DFT results

At the r2SCAN molecular dynamics level, the recoil ejection of SiBr from the surface of initially bare Si(100), with buckled dimers (p(2×2)), then modified (added Br: 6.8 per nm²) (kick along the outward normal to the group SiBr as a whole, which has 3 Si-Si bonds to the surface and whose Si lies 2.10 Å below the highest atom, 1.18 nm² cell at 0 K, one trajectory after a recoil of 16.57 eV) shows a maximum atomic displacement in the slab as the SiBr clears the surface of 0.49 angstrom. At the r2SCAN molecular dynamics level, the recoil ejection of OH from the surface of initially bare amorphous HfO2, then modified (added HBr: 0.8 per nm²) (kick along the outward normal to the group OH as a whole, which has 2 O-Hf bonds to the surface and whose O lies 1.17 Å below the highest atom, 1.19 nm² cell at 0 K, one trajectory after a recoil of 8.44 eV) (remark: a learned potential made the glass) shows a maximum atomic displacement in the slab as the OH clears the surface of 0.30 angstrom. At the r2SCAN molecular dynamics level, the recoil ejection of TiO from the surface of initially clean TiN(100) with 8.4 O atoms added per nm² (kick along the outward normal to the group TiO as a whole with ligands that it shared with its neighbours, which has 1 Ti-N, 3 Ti-O and 1 O-Ti bonds to the surface and whose Ti lies 0.25 Å below the highest atom, 0.71 nm² cell at 0 K, one trajectory after a recoil of 16.47 eV) shows a maximum atomic displacement in the slab as the TiO clears the surface of 1.46 angstrom. According to r2SCAN molecular dynamics, the recoil ejection of AlCl from the surface of initially adsorbate-free Al(111) slab with Cl added at an areal density of 10.9 nm⁻² (kick along the outward normal to the group fragment of 1 Al and 1 Cl as a whole with ligands that it shared with its neighbours, which has 7 Al-Al and 1 Cl-Al bonds to the surface and whose Al lies 5.66 Å below the highest atom, 0.83 nm² cell at 0 K, one trajectory after a recoil of 3.125 eV) has a largest displacement in the slab (as the fragment of 1 Al and 1 Cl comes clear) of 1.08 Å. According to r2SCAN molecular dynamics, the recoil ejection of HCl from the surface of rearranged form of amorphous SiO2 with free OH, then modified (added HCl: 2.8 per nm²) (kick along the outward normal to the group HCl as a whole, which has no covalent bonds to the surface and whose Cl lies 1.35 Å below the highest atom, 1.45 nm² cell at 0 K, one trajectory after a recoil of 0.7143 eV) (remark: a learned potential made the glass) has a maximum atomic displacement in the slab as the HCl clears the surface of 0.21 angstrom. According to r2SCAN molecular dynamics, the recoil ejection of GeH from the surface of H-passivated 2×1 Ge(100) surface with each dimer atom capped by a single H (kick 25° from the outward normal at a random open azimuth to the group GeH as a whole, which has 3 Ge-Ge bonds to the surface and whose Ge lies 1.45 Å below the highest atom, 1.28 nm² cell at 0 K, one trajectory after a recoil of 7.703 eV) has a maximum atomic displacement in the slab as the GeH clears the surface of 0.45 angstrom.